| compound | space group | case | method | result |
|---|---|---|---|---|
| W2Pt intermetallic | Fm-3m, no. 225 | in the W2Ni lattice | DFT-LDA | minimum optical phonon frequency ω_min at the Γ point (imaginary modes negative) 202.9 cm^-1 |
| ZrSi7C8 | Pm, no. 6 | - | DFT (r2SCAN) | minimum optical phonon frequency ω_min at the Γ point (imaginary modes negative) 112.0 cm^-1; mean electronic dielectric constant ε∞ 8.128; zero-frequency electronic refractive index (directional average) 2.851 |
| ordered TaSi0.75Ge0.25 | Pmmm, no. 47 | - | PET-OMAD-S (machine-learned potential) | minimum optical phonon frequency ω_min at the Γ point (imaginary modes negative) -98.46 cm^-1 |
| AuZn3 intermetallic | Pm-3m, no. 221 | - | DFT (PBE) | minimum optical phonon frequency ω_min at the Γ point (imaginary modes negative) 70.98 cm^-1 |
| Li2ZnOSe | P4/mmm, no. 123 | uniaxial [100] strain of +2.4%, laterally clamped | MACE-MPA-0 (machine-learned potential) | minimum optical phonon frequency ω_min at the Γ point (imaginary modes negative) -99.80 cm^-1 |
| InAlAsSb | R3m | -3.6% biaxial strain in the (0001) plane | PET-OMAD-S (machine-learned potential) | minimum optical phonon frequency ω_min at the Γ point (imaginary modes negative) 39.63 cm^-1 |
| ordered Si0.5Ge0.5 | Pmma, no. 51 | at 1.5 gigapascals | SCAN | minimum optical phonon frequency ω_min at the Γ point (imaginary modes negative) 113.5 cm^-1 |
| Ge2STe | Pm | +4.5% shear strain between [001] and [010] | WC | minimum optical phonon frequency ω_min at the Γ point (imaginary modes negative) 59.65 cm^-1 |
| cubic Ag2O | Pn-3m, no. 224 | - | DFT (PBE) | minimum optical phonon frequency ω_min at the Γ point (imaginary modes negative) 36.92 cm^-1 |
| indium aluminum oxide InAlO3 | R-3c, no. 167 | in the LaAlO3 lattice | PBE+D3(BJ) | minimum optical phonon frequency ω_min at the Γ point (imaginary modes negative) -124.2 cm^-1 |
| In3PAs2 | Imm2, no. 44 | - | PET-OMat-S (machine-learned potential) | minimum optical phonon frequency ω_min at the Γ point (imaginary modes negative) 53.82 cm^-1 |
| ordered Sn0.5Ge0.5 | C2/m, no. 12 | - | DFT (PBEsol) | minimum optical phonon frequency ω_min at the Γ point (imaginary modes negative) 41.73 cm^-1 |
| magnesium zinc oxide Mg2ZnO3 | P-3m1, no. 164 | uniaxial strain ε = -3% along [0001] | SevenNet-0 (machine-learned potential) | minimum optical phonon frequency ω_min at the Γ point (imaginary modes negative) 147.1 cm^-1 |
| yuanjiangite (AuSn) | - | uniaxial strain ε = +2% along [11-20] | DFT (r2SCAN) | minimum optical phonon frequency ω_min at the Γ point (imaginary modes negative) 47.86 cm^-1 |
| hafnium cadmium tin carbide Hf4CdSnC2 | P-6m2, no. 187 | - | SevenNet-l3i5 (machine-learned potential) | minimum optical phonon frequency ω_min at the Γ point (imaginary modes negative) 35.17 cm^-1 |
| tungsten oxide WO3 | P4/nmm, no. 129 | +1.6% biaxial strain parallel to (001) | WC | minimum optical phonon frequency ω_min at the Γ point (imaginary modes negative) -235.1 cm^-1 |